DFT results

| crystal | space group | theory | remark | magnetization M [μB per atom] |
|---|---|---|---|---|
| RuCoNi | I4mm | DFT-PBEsol | doubtful | 0.39 |